- Ni4Au2Si7, (001)-oriented slab, about 8 Å thick, with Pt for the outermost Ni: HSE06 hybrid DFT vacuum work function 5.14 eV
- La2PdGe2 [C2/m], (0 1 0) slab, 6.6 Å film: rev-vdW-DF2 vacuum work function 3.42 eV
- MgCu3Zn2 [P63/mmc], (10-10) slab, 10.8 Å film: optPBE-vdW vacuum work function 4.44 eV
- Sc4AsSe4 [I4/m], (110) surface, 6.0 Å film: r2SCAN meta-GGA vacuum work function 3.75 eV
- LaYIrGa, (010) film, about 10 Å thick (on the ordered crystal's own axes), with Sn for the outermost Ga: HISS+SOC vacuum work function 3.16 eV
- BaMnN3, (100)-oriented slab, about 8 Å thick (on the ordered crystal's own axes): HISS vacuum work function 3.54 eV
- Sc4GaAlN2 [P-6m2], (11-20) slab, 4.8 Å film: DFT-LDA vacuum work function 3.31 eV
- Nb5Ge [Cmmm], (0 1 0) slab, 13.5 Å film: r2SCAN meta-GGA vacuum work function 4.87 eV
- Hf2CuSi4 [Cmcm], (0 0 1) slab, 5.5 Å film: r2SCAN meta-GGA vacuum work function 4.39 eV
- HfCuZn [P-62m], (10-10) slab, 5.8 Å film: r2SCAN meta-GGA vacuum work function 3.85 eV
- Pd3Au4Cu [C2/m], (0 1 0) slab, 4.0 Å film: r2SCAN meta-GGA vacuum work function 5.32 eV
- CaLa4N4 [I4/m], (100) surface, 8.2 Å film: v2-sregTM vacuum work function 2.11 eV
- Ca4Pt3 [R-3m], (0001) slab, 7.9 Å film: r2SCAN+SOC vacuum work function 2.42 eV
- Mg3Ge2 [P43212], (1 0 0) slab, 5.3 Å film: DFT (PBEsol) vacuum work function 3.87 eV
- Hf3O [P6322], (11-20) slab, 13.8 Å film: r2SCAN meta-GGA vacuum work function 3.44 eV
- Mg3MnO4 [I4/mmm], (1 0 0) slab, 10.6 Å film: BEEF-vdW (remark: not the ground state) vacuum work function 2.46 eV
- Hf2PtAu, (001) film, about 13 Å thick (on the ordered crystal's own axes): optB88-vdW vacuum work function 3.00 eV
- TaNiCu [P-6m2], (11-20) surface, 10.3 Å film: DFT (PBEsol) vacuum work function 4.87 eV
- MnCoPtGa, (110) film, about 8 Å thick, with Fe for the outermost Co: DFT (PBEsol) vacuum work function 4.82 eV
- IrPdSi2 [P21/m], (0 1 0) slab, 8.8 Å film: DFT-LDA vacuum work function 5.04 eV
- Y2GaSi2, (100) film, about 8 Å thick (on the ordered crystal's own axes), with La for the outermost Y: HISS vacuum work function 2.93 eV
- Cu7Zn2, (10-10)-oriented slab, about 12 Å thick: r2SCAN meta-GGA vacuum work function 4.76 eV
- YRuSb2 [P4/nmm], (1 0 1) slab, 11.8 Å film: DFT-LDA vacuum work function 4.58 eV
- MnCoCdSi [P4mm], (1 1 0) slab, 3.9 Å film: r2SCAN+rVV10 (remark: doubtful) vacuum work function 4.64 eV
- YPd2Ge2 [I4/mmm], (1 0 0) slab, 6.3 Å film: HSE06 hybrid DFT vacuum work function 4.23 eV
- RuCuO4, (010)-oriented slab, about 9 Å thick ({100} on the underlying tetragonal axes), with Se for the outermost O: DFT (PBEsol) vacuum work function 5.59 eV
- Mg3Hf2TaN6 [C2/m], (100) surface, 13.3 Å film: HSE06 hybrid DFT vacuum work function 1.99 eV
- AgCu5Zn4 [P4/mmm], (1 0 1) slab, 8.6 Å film: r2SCAN meta-GGA vacuum work function 4.20 eV
- YbZnSn, (11-20)-oriented slab, about 9 Å thick, with In for the outermost Sn: HSE06 hybrid DFT vacuum work function 3.93 eV
- HfPd2In [P4/mmm], (1 1 0) slab, 9.5 Å film: BEEF-vdW vacuum work function 4.36 eV
- MgZrPdAg [F-43m], (1 1 0) slab, 18.6 Å film: DFT-LDA vacuum work function 4.12 eV
- Nb5Mn4Ru [P4/mmm], (1 1 0) slab, 8.6 Å film: HISS (remark: doubtful: the cells may be in different spin or electronic states, so their differences needn't come from the stated change) vacuum work function 4.72 eV